DFT results

## In2MoO8Sb [No. 65], neutral Va(O) (next to 1 In, 1 Mo and 1 Sb), 24 atoms per supercell, pure elements as reference
PBEsol results
remark: not the ground state
defect formation energy: 3.3 eV

## As2CoLa [No. 129], neutral Va(La), 32 atoms per supercell, pure elements as reference
MACE-MPA-0 (machine-learned potential) results
defect formation energy: 3.9 eV

## Au3Ga4La2Zn [No. 115], neutral H(i), 30 atoms per supercell, pure elements as reference
MACE-MPA-0 (machine-learned potential) results
defect formation energy: -0.1 eV

## Sc3PtGa5 [P-62m], neutral Pt-on-Sc antisite, 27-atom cell, from the pure elements
HSE06 results
remark: doubtful: it includes the strain energy of another functional's geometry
defect formation energy: 2.1 eV

## Ge2LaRhZn [No. 119], neutral Va(Rh), 25 atoms per supercell, pure elements as reference
HSE06 results
remark: doubtful: it includes the strain energy of another functional's geometry
defect formation energy: 1.6 eV

## CoGeTe [No. 61], neutral Te(Co), 24 atoms per supercell, pure elements as reference
r2SCAN results
defect formation energy: 3.2 eV

## Al2Co [No. 123], neutral Al(Co), in the aluminum-rich limit, using a cell of 24 atoms
r2SCAN+rVV10 results
defect formation energy: 1.4 eV

## InGa5P3As3 [P3m1], neutral Li interstitial, 36-atom cell, from the pure elements
PET-OMAD-S (machine-learned potential) results
defect formation energy: -0.3 eV